Simulation summary

reaction Ru(tmm)(CO)3* → Ru(tmm)(CO)2* + CO* on Al-terminated RuAl(100) precovered with 14.9 Al per nm², 1.61 nm² cell, tmm: trimethylenemethane
functional: RPBE//rev-vdW-DF2
remark: the surface itself rearranges; an adsorbed state may be short-lived; the saddle has no imaginary mode on a rigid slab; the layer is metastable; the reactant is unbound in this method, so this means little; the top lies below the separated reactants or products
transition-state energy relative to the adsorbed reactant: -0.03 eV

reaction Al(iPr-amd)(CH3)2* → Al(iPr-amd)(CH3)* + CH3* on Al/Cu-terminated η2-CuAl(001) (axes b < c < a), iPr-amd: N,N'-diisopropylacetamidinate
functional: rev-vdW-DF2
remark: this method missed its lab check
transition-state energy relative to the adsorbed reactant: 0.13 eV
transition-state energy referenced to the vapour-phase reactant: -1.11 eV

the reaction NH3* → NH2* + H* on Rh(211) precovered with 1.7 (MeCp) per nm², 1.78 nm² cell
functional: r2SCAN+rVV10//rev-vdW-DF2
remark: the same calculation in rev-vdW-DF2 missed its lab check on clean surfaces' barriers; the layer has a lower arrangement that the search missed; the slab's lower magnetic state isn't used
transition-state energy relative to the adsorbed reactant: 0.92 eV
reverse E$_{a}$ relative to isolated adsorbed products: 1.56 eV

surface reaction N$_{2}$H$_{4}$(ads) → 2 NH$_{2}$(ads) on Ru(10-15) with 1.8 preadsorbed acetylacetonate ligands per nm², 1.69 nm² cell, acac: acetylacetonate
functional: optB88-vdW//rev-vdW-DF2
remark: the same calculation in rev-vdW-DF2 missed its lab check on clean surfaces' barriers
transition-state energy relative to the adsorbed reactant: 0.37 eV
reverse E$_{a}$ relative to isolated adsorbed products: 2.37 eV

the reaction SiH2I2* → SiH2I* + I* on Ni/Si-terminated NiSi(111) precovered with 2.6 PF3 per nm², 1.16 nm² cell
functional: r2SCAN+rVV10//rev-vdW-DF2
remark: the same calculation in rev-vdW-DF2 missed its lab check on clean surfaces' barriers; it may split as it lands; the layer rearranges into a higher form than its reference, and a lower one may exist
transition-state energy relative to the adsorbed reactant: 0.64 eV

elementary step N(CH$_{3}$)$_{2}$* → CH$_{3}$NCH$_{2}$* + H* on the Si termination of Mo$_{3}$Si(110) at 8.9 nm⁻² C precoverage, 1.35 nm² cell
functional: optB88-vdW//rev-vdW-DF2
remark: the same calculation in rev-vdW-DF2 missed its lab check on clean surfaces' barriers; the surface itself rearranges; the barrier may be too high, as the path starts above the reactants' lowest state; the layer rearranges into a higher form than its reference, and a lower one may exist; may include a further rebuilding of the surface
transition-state energy relative to the adsorbed reactant: 1.60 eV
reverse E$_{a}$ relative to isolated adsorbed products: 1.13 eV

reaction Cu(dmap)2* → Cu(dmap)* + dmap* on Al-terminated θ-CuAl2(001) precovered with 10.9 O per nm², 1.83 nm² cell, dmap: 1-dimethylamino-2-propoxide
functional: r2SCAN+rVV10//rev-vdW-DF2
remark: the same calculation in rev-vdW-DF2 missed its lab check on clean surfaces' barriers; the surface itself rearranges; the layer rearranges into a higher form than its reference, and a lower one may exist; an adsorbed state may be short-lived; it may split as it lands; the layer has a lower arrangement that the search missed
transition-state energy relative to the adsorbed reactant: 0.54 eV

reaction AlH3(N(CH3)3)* → AlH2(N(CH3)3)* + H* on Al-terminated γ-TiAl(110) precovered with 8.8 CH3 per nm², 1.37 nm² cell
functional: optB88-vdW//rev-vdW-DF2
remark: the same calculation in rev-vdW-DF2 missed its lab check on clean surfaces' barriers; the surface itself rearranges; the layer rearranges into a lower form than its reference; it may split as it lands; counts from the reactant's rearranged layer; the search may have missed a lower arrangement of the layer; may include a further rebuilding of the surface; the layer is metastable
transition-state energy relative to the adsorbed reactant: 0.80 eV

MoO$_{2}$(acac)2* → MoO(acac)2* + O* on the Mo(110) surface carrying 4.6 adsorbed H per nm², 1.75 nm² cell, acac: acetylacetonate
functional: r2SCAN+rVV10//rev-vdW-DF2
remark: the same calculation in rev-vdW-DF2 missed its lab check on clean surfaces' barriers; an adsorbed state may be short-lived
transition-state energy relative to the adsorbed reactant: 0.27 eV

reaction TiCpCl3* → TiCpCl2* + Cl* on Si-terminated C54-TiSi2(111) precovered with 3.3 (Cp) per nm², 1.82 nm² cell
functional: r2SCAN+rVV10//rev-vdW-DF2
remark: the same calculation in rev-vdW-DF2 missed its lab check on clean surfaces' barriers; only an estimate, as no saddle converged
transition-state energy relative to the adsorbed reactant: 1.00 eV
transition-state energy referenced to the vapour-phase reactant: 0.33 eV

dissociation of adsorbed SiHCl$_{3}$ into adsorbed SiHCl$_{2}$ and Cl on Co/Si-terminated CoSi(100) at a preadsorbed Si coverage of 13.7 nm⁻², 1.17 nm² cell
functional: RPBE//rev-vdW-DF2
remark: the saddle is mainly another motion than the bond's breaking; the reactant is unbound in this method, so this means little
transition-state energy relative to the adsorbed reactant: 0.93 eV

the reaction SiH3Cl* → SiH3* + Cl* on Si-terminated IrSi(011) (axes b < a < c) precovered with 7.6 Si per nm², 1.57 nm² cell
functional: r2SCAN+rVV10//rev-vdW-DF2
remark: the same calculation in rev-vdW-DF2 missed its lab check on clean surfaces' barriers
transition-state energy relative to the adsorbed reactant: 0.57 eV
transition-state energy referenced to the vapour-phase reactant: 0.15 eV

breakdown of Co(CO)$_{2}$(NO) already adsorbed on cobalt (0001) into Co(CO)(NO)* and CO*
functional: RPBE//rev-vdW-DF2
remark: a ligand is bound by another atom than usual
transition-state energy relative to the adsorbed reactant: 0.43 eV

reaction H2* → 2 H* on Ru/Si-terminated CsCl-type RuSi(110) precovered with 6.2 P per nm², 0.97 nm² cell
functional: RPBE//rev-vdW-DF2
transition-state energy relative to the adsorbed reactant: 0.82 eV
reverse E$_{a}$ relative to isolated adsorbed products: 0.71 eV
transition-state energy referenced to the vapour-phase reactant: 0.86 eV

*CCHCHO → *CCHCO + *H over Pt(111)
functional: optB88-vdW//rev-vdW-DF2
remark: the same calculation in rev-vdW-DF2 missed its lab check
transition-state energy relative to the adsorbed reactant: 0.64 eV

reaction Ni(CH3CH(CH2)CH3)(tmeda)Cl* → Ni(CH3C(CH2)CH3)(tmeda)Cl* + H* on Al-terminated Ni2Al3(10-11), tmeda: tetramethylethylenediamine
functional: RPBE//rev-vdW-DF2
remark: further bonds break past the saddle
transition-state energy relative to the adsorbed reactant: 0.99 eV